{"formula": "(2×1)-reconstructed Ge(100) carrying one Br on every dimer atom", "case": "etch step (*Ge)2(*GeBr)GeBr + F(g) → (*Ge)2GeBrF + *GeBr• (F• breaking the Ge-Ge dimer bond), 1.28 nm² surface cell", "xc": "r2SCAN+rVV10", "new germanium–fluorine bond length in the product [Å]": 1.76}